Computed values

When Mg5In6 (P-1) is calculated with r²SCAN (remark: metallic, and in good metals electrons carry most of the heat), the B/G ratio is 2.53, the longitudinal sound velocity v_L is 3.65 km s⁻¹, the transverse elastic wave velocity v_t is 1.86 km s⁻¹, the Debye velocity is 2.08 km s⁻¹, the Debye temperature T_D is 215 K and the glass limit of κ_lat is 0.49 W/mK.
We ran r2SCAN+rVV10 on Sr5In2P6 (Pbam) and found that its bulk modulus K is 53 GPa.